Computed values

formula & space group & case & theory & remark & result \\
\hline
OH/NH-covered β-Si3N4(0001), with 6.0 OH nm⁻² and 6.0 NH nm⁻² & - & bis(ethylcyclopentadienyl)ruthenium adsorbed, A = 1.50 nm² per cell & transition-state theory on ωB97M-V//r²SCAN+rVV10 & not checked against measurements; the slab has a lower form & Arrhenius activation energy of molecular desorption (250 °C) 0.86 eV; log10 of the rate constant of molecular desorption in s⁻¹ (150 °C) 7.5; log10 of the rate constant of molecular desorption in s⁻¹ (250 °C) 9.5; log10 of the rate constant of molecular desorption in s⁻¹ (350 °C) 10.8; log10 of the rate constant of molecular desorption in s⁻¹ (450 °C) 11.7 \\
CaCuIn2 & Cmcm & r2SCAN structure, axes a < c < b & PBEsol + Boltzmann transport with a constant mean free path & the same calculation in r2SCAN missed its lab check & apparent carrier density from the size of the mean Hall coefficient at 295 K 6.36 ×10²² cm⁻³; Hall mobility at 295 K per nm of mean free path 0.519 cm²/(V s) \\
bare Au(111) substrate & - & ordered monolayer of the thiol C6HF5S (R-SH → RS* + ½ H2, R = pentafluorophenyl), coverage 3.43 molecules nm⁻², 2 per surface cell & optB88-vdW on rev-vdW-DF2 geometries & not checked against measurements; noisy by about 0.05 eV; without the herringbone reconstruction & work function of the uncoated surface 5.49 eV \\
gaseous [CdCl2]2 & - & - & PBE0-D3(BJ) & - & shortest Cd-Cl distance (centre to ligand) 2.289 Å; longest Cd-Cl distance (centre to ligand) 2.487 Å; intrinsic atomic orbital charge on the central Cd 1.37 e; Bader charge on the central Cd 1.13 e; distance between the two central atoms 3.533 Å \\
loss of CN⁺ from gaseous HC3N⁺ to leave neutral C2H & - & parent molecule: cyanoacetylene & ωB97M-V//ωB97X-D3(BJ) & not checked against measurements & dissociation energy at 0 K 9.36 eV \\
a-In-Ga-Zn-O (In:Ga:Zn = 1:1:4) containing an H_i defect & - & S3 (156-atom structural model) & DFT (r2SCAN) & a learned potential made the glass; not checked against measurements; the RPA puts such levels lower in energy; the trap may ionise in a larger cell & transition level below conduction band (+1/-1, between each charge's most stable site) -0.93 eV \\
clean tungsten (110) surface & - & reaction MoOCl4 → MoOCl3* + Cl* at a full inhibitor layer of aniline (bound by aniline → C6H6N* + ½ H2; 2.0 per nm²), less one molecule per cell,, supercell area 1.48 nm², p_gas = 10 Pa & transition-state theory on r²SCAN+rVV10 & not checked against measurements; with estimated vibrations & log10 of the prefactor of the reaction from the adsorbed state in s⁻¹ (400 °C) 13.2; log10 of the rate constant of the reaction from the adsorbed state in s⁻¹ (400 °C) 11.0 \\
α-alumina & - & In dopant on an Al site & DFT (r2SCAN) & - & distance from the In atom to its nearest neighbour, O (charge 0) 2.01 Å; displacement of the In atom from the lattice site (charge 0) 0.16 Å; distance from the In atom to its nearest neighbour, O (charge -2) 2.16 Å; displacement of the In atom from the lattice site (charge -2) 0.56 Å \\
rutile tin dioxide & - & Si dopant on a Sn site, neutral charge state & DFT (PBEsol) & - & on-site force constant of Si (softest direction) 12.4 eV/Å²; on-site force constant of Si (intermediate direction) 17.6 eV/Å²; on-site force constant of Si (stiffest direction) 23.3 eV/Å² \\
a single Mo adatom on Cu(100) with a quarter monolayer of Cl & - & - & RPBE & the same calculation in r2SCAN+rVV10 missed its lab check on metal adatoms; the added element's arrangement is assumed & adsorption energy from the free atom (negative if bound) -3.846 eV \\
clean Si(001)-(2×1) under −1.5% biaxial strain & - & reaction Sb (second layer) + Si (top layer) → Sb (top layer) + Si (second layer) (direct exchange between the top two layers; the two bonded atoms swap places directly, with no adatom or vacancy to help), A = 2.29 nm² per surface cell & transition-state theory on r²SCAN+rVV10 & not checked against measurements & log10 of the rate constant of crossing the barrier in s⁻¹ (400 °C) 8.4; log10 of the rate constant of crossing the barrier in s⁻¹ (600 °C) 9.6; log10 of the rate constant of crossing the barrier in s⁻¹ (800 °C) 10.3; log10 of the rate constant of crossing the barrier in s⁻¹ (1000 °C) 10.7 \\
gaseous SiBr3I & - & name: tribromoiodosilane & ωB97X-D3(BJ) & - & Si-Br distance (center to ligand) 2.185 Å; Si-I distance 2.389 Å; Br-Si-Br angle 109 degrees; Br-Si-I angle 110 degrees \\
the gas-phase dissociative ionization e⁻ + Sn(hmds) → Sn⁺ + hmds + 2 e⁻ & - & hmds: bis(trimethylsilyl)amido & PBE0-D3(BJ)//ωB97X-D3(BJ) & not checked against measurements & thermochemical threshold energy at 0 K 10.34 eV \\
silicon-I & - & vanadium interstitial, total spin moment of 4 μB in the +1 charge state and 5 μB in the 0 charge state & DD-r²SCAN & the spin is unsure; this level is far from its measurements & transition level above valence band (+1/0) 0.86 eV; transition level below conduction band (+1/0) 0.29 eV \\
Si(OEt)4 adsorbed on bare rutile TiO2(110) & - & adsorbed as the whole molecule, 0.87 per square nanometre & r²SCAN+rVV10 & not checked against measurements; depends on the slab's thickness; at best metastable, as a reacted form is lower in r2SCAN+rVV10 & adsorption energy (negative if bound) -2.14 eV \\
the reaction N2* → 2 N* on Si-terminated tetragonal WSi2(112) & - & - & rev-vdW-DF2 & not checked against measurements & reaction energy (each species adsorbed separately) -1.82 eV \\
Si44N62H26 model of a-SiN:H with 20% hydrogen content & - & reaction Si-H + H2O → Si-OH + H2 of one molecule with one Si-H bond, averaged over 3 representative bonds & r²SCAN on r²SCAN+rVV10 geometries & the same calculation in r2SCAN+rVV10 missed its lab check on reaction energies; the glass is a bond-switching model & reaction energy (from the free gas and the empty glass, with the by-product removed to the gas, negative if favourable) -1.02 eV \\
the gas-phase reaction Al(CH3O)(CH3)2 → AlH(CH3)2 + HCHO & - & - & ωB97M(2)//PBE0-D3(BJ) & the same calculation in ωB97M-V missed its lab check & reaction enthalpy at 298 K 223.0 kJ/mol \\
gas-phase dissociative electron attachment e⁻ + InMe(OH)2 → In(OH)2 + CH3⁻ & - & - & B2GP-PLYP-D3(BJ)//ωB97X-D3(BJ) & not checked against measurements & thermochemical threshold energy at 0 K 2.64 eV \\
amorphous In-Ga-O with In:Ga = 1:1 & - & O atom (bonded to 2 In and 1 Ga; 2.78 Å from the defect) at an O vacancy holding one H (charge -1; as H on metal; the missing O was bonded to 2 In and 1 Ga; nearest metals Ga at 1.7 Å, In at 2.3 Å, In at 2.4 Å, Ga at 3.1 Å and In at 3.2 Å) & LAK on r²SCAN geometries & such values missed their lab check; a learned potential made the glass; metals trap two of the electrons, and in HSE06 such forms are almost never as stable as charge +1 & quadrupole coupling C_Q of ¹⁷O -5.27 MHz \\
HF on an a-InGaZnO4 surface with an OH density of 6.9 nm⁻² & - & adsorbed as the whole molecule, 0.86 per square nanometre & ωB97M-V//r²SCAN+rVV10 & not checked against measurements; one small patch, and a learned potential made the glass; the surface is metastable, as it has a lower form; at best metastable, as a reacted form is lower in r2SCAN+rVV10; a bond of the surface opens & adsorption energy (negative if bound) -0.83 eV \\
a-SiO2 (4.1 OH/nm²) & - & etch step (*O)2Si(OH)2 + H2O(g) + H2O(g) → (*O)Si(OH)3 + *OH + H2O(g) (H2O breaking the Si-O back bond, with a second H2O as the proton's relay; once the site has reacted with 1 H2O), initial coordination shell of the reacting Si: 4 O at 1.62, 1.63, 1.63 and 1.64 Å, scissile bond 1.63 Å, supercell area 1.45 nm² & transition-state theory on rev-vdW-DF2//r²SCAN+rVV10 & r2SCAN+rVV10 missed its lab check on barriers; a higher saddle may lie on the way; one patch of a glass that a learned potential made; one site of one small amorphous model; the surface is metastable, as it has a lower form & log10 of the rate constant of crossing the barrier in s⁻¹ (from the adsorbed state, 25 °C) -7.9; log10 of the rate constant of crossing the barrier in s⁻¹ (from the adsorbed state, 250 °C) 0.0; log10 of the rate constant of crossing the barrier in s⁻¹ (from the adsorbed state, 600 °C) 4.2 \\
cyclo[C(CH2CH)CH(O)CHCHCHCH] surface species on ruthenium (10-11) & - & - & rev-vdW-DF2 & this method missed its lab check & formation energy (against CH4(g), H2O(g) and H2(g)) 5.86 eV \\
gas-phase dissociative ionization e⁻ + Pd(allyl)(NH2) → Pd(NH2)⁺ + allyl + 2 e⁻ & - & - & r²SCAN-D4//ωB97X-D3(BJ) & not checked against measurements & thermochemical threshold energy at 0 K 10.66 eV \\
gaseous Bi(SH) & - & name: (sulfanyl)bismuth & binary-encounter-Bethe (BEB) theory on Hartree-Fock orbitals with an ωB97M-V threshold & not checked against measurements & total electron-impact ionization cross section at 50 eV 9.46 Å²; total electron-impact ionization cross section at 70 eV 9.18 Å²; total electron-impact ionization cross section at 100 eV 8.30 Å²; total electron-impact ionization cross section at 200 eV 5.94 Å²; total electron-impact ionization cross section at 500 eV 3.22 Å²; total electron-impact ionization cross section at 1000 eV 1.89 Å² \\
reaction BCl2I(g) → BClI(g) + Cl(g) & - & - & B2GP-PLYP-D3(BJ)//ωB97X-D3(BJ) & not checked against measurements & bond dissociation energy at 0 K 4.94 eV \\
W(110)/m-HfO2(010)/W(110) stack with an interstitial H & - & interface 1, 2.0 Å from the electrode's surface plane, 9.4×10¹³ /cm² & DFT (r2SCAN) & one site in one model; not checked against measurements & formation energy at the electrode's Fermi level (against H2 molecules) -0.88 eV \\
cubic indium oxide & - & In-site vacancy, In site with O coordination number 6 and average bond distance 2.19 Å, supercell moment 1 μB for charge 0, 0 μB for charge -1 & hybrid DFT (HSE06) & one charge is never the lowest (negative U); a lower electronic state was found; the host also self-traps holes; such barriers missed their lab check, and real ones can be far lower & Marcus capture barrier (hole capture at charge -1) 0.08 eV \\
cubic boron arsenide & F-43m & Zn dopant on a B site & r²SCAN with HSE06 band edges & this method missed its lab check & transition level above valence band (0/-1) 0.26 eV; transition level below conduction band (0/-1) 1.57 eV \\
O vacancy with added H and F near the interface of amorphous HfO2 on amorphous InGaZn4O7 & - & within non-crystalline HfO2, 0.2 Å from interface no. 1 & hybrid DFT (HSE06) & one site in one model; the defect moves or rebonds away from this site; a lower structure may be missing; includes a wider rearrangement of the stack; not checked against measurements & binding energy (positive if bound) relative to a free H atom and a free F atom (charge +2 before and after) 7.06 eV; binding energy (positive if bound) relative to a free H atom and a free F atom (Fermi level at the VBM of amorphous InGaZn4O7) 7.06 eV; binding energy (positive if bound) relative to a free H atom and a free F atom (Fermi level at mid-gap of amorphous InGaZn4O7) 7.06 eV; binding energy (positive if bound) relative to a free H atom and a free F atom (Fermi level at the CBM of amorphous InGaZn4O7) 7.06 eV \\
Ir(111), with a quarter layer of O in fcc hollows (2×2) & - & In atom (bonded to 3 C, and to 3 Ir of the surface) of intact adsorbed InMe3, coverage 0.98 per nm² & RPBE ΔSCF on r²SCAN+rVV10 geometries & its lab check passed, but had no case like this; its calibration, in a metal, may not carry over; at best metastable, as a reacted form is lower & core-level In 3d5/2 binding energy (from the Fermi level, calibrated to one measured line) 442.60 eV \\
nickel monoaluminide & Pm-3m & Ga substituting for Al at the (110) antiphase boundary, displacement vector 1/2[1-11], after lateral displacement from the ideal structure & DFT (r2SCAN) & not checked against measurements & segregation energy (on the site nearest the fault plane, negative if bound) -0.123 eV \\